Compound; Symmetry; Method; Bulk modulus [GPa]
rhombohedral Cs2SrSe2O8; R-3m; GGA-PBEsol; 33